First-principles data

r²SCAN gives a Ga atom (bonded to 4 O at 1.83 to 1.91 Å) in Ga-Zn-O in the amorphous phase (Ga:Zn at. ratio 1:5) (sample 4, generated by quenching, no defect introduced) (remark: such values missed their lab check; a learned potential made the glass) a ⁷¹Ga quadrupolar coupling constant C_Q of 16.5 MHz and an asymmetry parameter η of the electric field gradient tensor of 0.30.
PBE0-D3(BJ)/SMD//B3LYP-D4 predicts that the reaction in which H2O2 in water oxidizes the zinc–tellurium bond of the ZnTe model cluster Zn(OH)(H2O)2-TeH (3 additional explicit water molecules, 1 M etchant, single-step oxidation, alternative to the lowest pathway found) (remark: this method missed its lab check; the metal has fewer neighbors than in many solids, so may react far more easily than its film; the metal may hold too few waters; ωB97M-V's barriers on metals are below measured ones) has a Gibbs free energy barrier at 25 °C (largest rise from the reactants or any preceding minimum) of 81.8 kJ mol⁻¹.
LAK on r2SCAN geometries gives an O atom (neighbours Ga at 1.84 Å (which has 4 O), Zn at 1.95 Å (4 O), In at 2.04 Å (5 O); 2.58 Å from the defect) at interstitial H (charge -1; as H on metal; nearest metals Zn at 1.7 Å, Ga at 1.7 Å, Zn at 2.6 Å, Ga at 3.2 Å and In at 3.3 Å) in amorphous InGaZnO_x (In/Ga/Zn molar ratio 1/1/2) (remark: such values missed their lab check; a learned potential made the glass; usually not the lowest form at this charge; includes a lasting rearrangement of the glass) a C_Q(¹⁷O) of 3.89 MHz and an asymmetry parameter η of the electric field gradient tensor of 0.44.
r2SCAN on r2SCAN+rVV10 geometries gives the reaction Y-O + HCl → Y-Cl + H-O of one molecule with one Y-O bond in amorphous phase of Y2O3 (one 2.27 Å bond taken as a low-product site, its attacked Y bound to 7 O and its leaving O bound to 4 Y at 93°, 123° and 133° to the bond) (remark: the same calculation in r2SCAN+rVV10 missed its lab check on reaction energies; a learned potential made the glass; other bonds change too; the search is unsure in glasses with a metal; the molecule falls apart with no barrier; the attacked bond doesn't fully break; includes a lasting rearrangement of the glass; includes a settling of the glass itself) a net reaction energy E_rxn (reference: molecule in vacuum and empty glass matrix, negative values favorable) of -1.93 eV.
RPBE ΔSCF on r2SCAN+rVV10 geometries gives a Br atom (bonded to 3 Cu of the surface; one of 2 alike) of reacted GaBr3 (split into BrGa (on Cu) and 2 × Br (on Cu)) on bare Cu(111) (coverage 1.14 per nm²) (remark: its lab check passed, but had no case like this; other products may be lower) a Br 3d5/2 core-level binding energy relative to EF (calibrated against one experimental peak) of 68.79 eV.
harmonic transition-state theory on r2SCAN+rVV10//rev-vdW-DF2 gives SiH3N(C(CH3)(NCH(CH3)2))(CH(CH3)2)* decomposition to SiH3* and iPr-amd* on CoSi2(110) with Co/Si termination (iPr-amd: N,N'-diisopropylacetamidinate) (remark: the same calculation in rev-vdW-DF2 missed its lab check on barriers; a lower, chelated state may have been missed; the path may rise further; it probably has a faster way to split; only an estimate, as no saddle converged) a lg(k_fwd/s⁻¹) at 200 °C of 12.5, a lg(k_fwd/s⁻¹) at 300 °C of 12.4 and a lg(k_fwd/s⁻¹) at 400 °C of 12.4.
ωB97X-D3(BJ) predicts that the transition state of the gas-phase protolysis Sn(CH3)2(OH)2 + H2O → Sn(CH3)(OH)3 + CH4 (singlet path) has an absolute frequency of the imaginary mode of 1426 1/cm and a net charge of the first reactant fragment from Hirshfeld population analysis of 0.06 e.
r²SCAN predicts that interstitial Ta at the perfect 60° dislocation in Si (Fd-3m) (Burgers vector 1/2⟨110⟩, line along ⟨110⟩, glide plane (111), core structure: glide set, with a 5/7 ring and its core atoms paired along the line, one defect per 15.4 Å of line) (remark: this method missed its lab check) has a segregation energy to the dislocation with EF at VBM + 0.21 eV, sign chosen so that positive means attraction of 0.91 eV and a segregation energy to the dislocation with EF at VBM + 0.34 eV, sign chosen so that positive means attraction of 0.84 eV.
optB86b-vdW on r2SCAN geometries predicts that a W-on-Si substitution in hexagonal Pd2Si (P-62m, #189) (most stable of the symmetry-inequivalent sites, chemical-potential limits from the pure elements or the onset of spontaneous vacancies, other compounds neglected) (remark: not checked against measurements) has a dissolution energy of W from bulk W (Pd-rich) of 1.47 eV and a dissolution energy of W from bulk W (Si-rich) of 3.49 eV.
LAK on r2SCAN+rVV10 geometries gives 2H-stacked MoS2 (P63/mmc) in which vanadium substitutes for 3.12% of the molybdenum atoms (impurity density 5.8×10²⁰ cm⁻³) (layered bulk, neutral dopants in a periodic supercell, undoped r2SCAN+rVV10 lattice parameters, without SOC) (remark: the same calculation in HSE06 missed its lab check) a conductivity effective mass of the undoped host with the same number of holes in the rigid-band model of 0.836 m₀ and an unscreened plasma energy of the undoped host in the rigid-band approximation at the same hole concentration of 0.975 eV.
ωB97X-D3(BJ) predicts that the SiBr4 + CH3CH2OH → SiBr3OCH2CH3 + HBr protolysis transition state in the gas phase (singlet PES) has a r_Si–Br (breaking bond) of 2.80 Å, an order of the breaking silicon-bromine bond from Mayer analysis of 0.48, a r_H–O (breaking bond) of 1.07 Å, an order of the breaking hydrogen-oxygen bond from Mayer analysis of 0.62, a Si···O separation in the nascent bond of 1.75 Å and a Mayer bond order of the forming Si-O bond of 0.89.
rev-vdW-DF2 predicts that the reaction MeCpH* → (MeCp)* + H* on Si-terminated ZrSi2(021) (axes c < a < b) (MeCpH: 1-methylcyclopentadiene) (remark: this method missed its lab check) has a forward barrier Ea,fwd, referenced to the adsorbed reactant of 0.77 eV and an ETS − E(gas-phase reactant) of -0.73 eV.
HSE06 (partly with r2SCAN force constants) + T-matrix and Boltzmann transport gives a Si-on-Zn substitution in cubic ZnTe (F-43m, #216) (neutral, off-site Si, vacancy–interstitial-like, defect concentration 1×10²⁰ cm⁻³) (remark: the same calculation in r2SCAN missed its lab check) a reduction in lattice thermal conductivity at 300 K of 46 % and a 300 K thermal resistivity rise due to defects of 47 m K/kW.
rev-vdW-DF2 gives the reaction RuCp2* → Ru(Cp)* + (Cp)* on Ru(10-15) precovered with 1.8 (Cp) per nm² (in-plane cell area 1.69 nm²) a transition-state imaginary-mode wavenumber with immobile slab atoms, sign dropped of 45 1/cm, a transition-state net Bader charge of the adsorbate of -0.51 e and a zero-point vibrational energy correction to the forward reaction barrier of 0.02 eV.
HSE06 gives a complex of a Mg-on-Ga substitution and an Al-on-Ga substitution in β-Ga2O3 (lowest-energy configuration for each charge state) (remark: the supercell may bias an open shell's anisotropy; not checked against measurements) a hydrostatic strain-induced shift in formation energy for charge state q = +1 at ΔV/V = -1.5%, with EF at the valence band maximum of 27 meV, a hydrostatic strain-induced shift in formation energy for charge state q = +1 at ΔV/V = +1.5%, with EF at the valence band maximum of -33 meV, a ΔE_form (-2% biaxial strain, (001) plane, q = +1, EF at VBM) of 25 meV, a ΔE_form (+2% biaxial strain, (001) plane, q = +1, EF at VBM) of 52 meV, a strain-induced shift in formation energy for charge state q = +1 with EF at the valence band maximum, uniaxial stress along [100], ε = -1% of -4 meV and a strain-induced shift in formation energy for charge state q = +1 with EF at the valence band maximum, uniaxial stress along [100], ε = +1% of 7 meV.
r²SCAN predicts that an O atom (bonded to 2 In and 1 Zn; to 3 In and 1 Zn without the defect; 3.25 Å from the defect) at an O vacancy with one H 2.3 Å away (charge -1; as H on metal; the missing O was bonded to 1 In and 3 Zn; the metals nearest to the vacant site are In at 1.9 Å, Zn at 2.0 Å, Zn at 2.2 Å, Zn at 2.2 Å and In at 3.0 Å) in In-Zn-O in the amorphous phase (In:Zn at. ratio 1:1) (remark: not checked against measurements; a learned potential made the glass; it may ionize in a larger cell; metals trap two of the electrons, and in HSE06 such forms are almost never as stable as charge +1; without the cell's charged background, about 0.2 eV higher per unit of positive charge; with the core hole its sign may differ) has an initial-state chemical shift of the O 1s binding energy from its mean in the defect-free film of -0.10 eV and an initial-state chemical shift of the O 1s XPS binding energy from the same atom's defect-free value of -0.35 eV.
PBEsol gives the band of the antisymmetric Hf-Cl stretch of Cl bonded to Hf (2 modes per cell) at the reacting site after the step O-H* + HfCl4 → O-HfCl3* + HCl on α-quartz SiO2(0001) with 9.7 geminal silanols per nm² (1.4 nm² cell) (remark: the product may have lower forms) an average length of the bonds undergoing the stretching vibration of 2.337 Å.
r²SCAN predicts that an O atom (bonded to 2 In and 1 Ga; 3.83 Å from the defect) at an O vacancy holding one H (charge +1; as H on metal; the missing O was bonded to 1 In and 2 Ga; nearest metals Ga at 1.9 Å, In at 2.1 Å, Ga at 2.4 Å, Zn at 2.8 Å and In at 3.6 Å) in amorphous In-Ga-Zn oxide (In:Ga:Zn = 1:2:1) (remark: such values missed their lab check; a learned potential made the glass) has a C_Q(¹⁷O) of 5.04 MHz and an asymmetry parameter η of the electric field gradient tensor of 0.33.
harmonic transition-state theory on RPBE//rev-vdW-DF2 predicts that the surface reaction cyclo[CH(SiI)CHCHCHCH]* → cyclo[CH(Si)CHCHCHCH]* + I* over the Si-terminated (110) plane of Mo5Si3 (remark: the barrier may be far too high, as the path may not begin at the reactant's lowest pose) has a lg(k_rev/s⁻¹) at 300 °C, site-normalised, unit coverages of 3.0.
PBEsol + Kubo-Greenwood gives Cl randomly substituted for Al in tetragonal Al3Ru2 (#139) (6.0 per 100 lattice sites, or 10% of the Al sites, atoms at rest, averaged over directions) an electrical resistivity in the T → 0 limit of 248 micro-ohm cm and a residual resistivity per unit defect concentration of 41 μΩ cm per % of sites.
r²SCAN gives Be on In's site next to O on P's site in zinc-blende InP (F-43m) (charge 0, C3v symmetry, local vibrational mode: the 7th highest of 8, 2-fold degenerate, in a phonon gap) a maximum kinetic energy distribution (KED) fraction among the 3 phosphorus atoms 2.17 Å from the defect's beryllium of 0.22, a squared amplitude of the normalized mass-weighted eigenvector on a P atom 2.17 Å from the defect Be, 2nd largest of 3 such values of 0.21, a fraction of the mode's kinetic energy on a P atom 2.17 Å from the defect's Be atom (3rd largest fraction among 3 such atoms) of 0.21 and a fraction of the mode's kinetic energy localized on the defect's Be atom of 0.11.
r2SCAN+rVV10 predicts that the reaction Zn-O + NH3 → Zn-NH2 + H-O of one molecule with one Zn-O bond in amorphous ZnSnO3 (at one 2.01 Å bond picked for a low transition state, with the attacked Zn bonded to 4 O, and the leaving O to 2 Sn and 1 Zn at angles of 98° and 132° to the bond, at the transition state) (remark: a learned potential made the glass; other bonds change too; a higher saddle may lie on the way) has a d(Zn–O) between the attacked and leaving atoms of 3.24 Å, a d(Zn–N) between the attacked atom and the N from the molecule of 2.00 Å, a separation between the incoming molecule's N and the transferred H of 1.44 Å and an interatomic distance between the departing O and the migrating H of 1.07 Å.
r²SCAN predicts that In on Sn's site next to N on O's site in α-SnO (P4/nmm) (charge -1, Cs symmetry, local vibrational mode: the highest of 2) has a fraction of the mode's kinetic energy localized on the defect's N atom of 0.77 and an angle of the mode eigenvector to the crystallographic c axis at the defect's nitrogen atom of 89 degrees.
transition-state theory on r2SCAN+rVV10 gives the etch step (*Ge)(*GeF)(*Si)SiF → (*Ge)(*Si)SiF2 + *Ge (F moving from its neighbour; once the site has reacted with 1 F2) on clean Si0.5Ge0.5(100) p(2×2) with asymmetric dimers (simulation cell of 1.22 nm²) (remark: this method missed its lab check on barriers; one random arrangement of the alloy) a log10(k/s⁻¹) for barrier crossing at 25 °C of -5.9, a log10(k/s⁻¹) for barrier crossing at 250 °C of 2.2 and a log10(k/s⁻¹) for barrier crossing at 600 °C of 6.5.